We ran r²SCAN+rVV10 on Cs2ZrTe3 (Cmcm) and found that its band centre from the valence band top (filled shells, Te 5p) is -1.74 eV. When Ti2MnCo (Fm-3m) is calculated with DFT-r2SCAN, the unscreened plasma energy of free electrons is 3.17 eV, the lowest plasmon is 10.18 eV, the sunlight absorbed by an opaque piece is 42 %, the daylight through a 10 nm film is 13 % and the mean interband ε2 from 800 to 2500 nm is 38. When cubic SrYAl4 (F-43m) is calculated with DFT-r2SCAN, the shear modulus is 50.7 GPa, the Young's modulus is 121 GPa, the Poisson ratio is 0.20, the density is 3.63 g/cm³, the hydrostatic bulk modulus is 66.8 GPa and the universal anisotropy index is 0.01. We ran r²SCAN+rVV10 on monoclinic AuSbS2 (C2/c) and found that its electron mass (at 20° from c) is 0.20 m_e, its electron mass (along b) is 1.3 m_e and its electron mass (at 20° from the normal to the bc plane) is 1.3 m_e.